Q: What does one-shot HSE06 on r2SCAN+rVV10 orbitals and geometries give for a freestanding (-111)-oriented monoclinic HfO2 (P21/c) thin film with a thickness of 6 cation layers (bare, doped with 2 Lu for Hf and 1 O vacancy per 44 Å² cell, dopants in the outermost cation layer) (remark: not checked against measurements)?
A: The solution energy (taking up bixbyite Lu2O3 and giving off monoclinic HfO2) is -0.186 eV per Lu.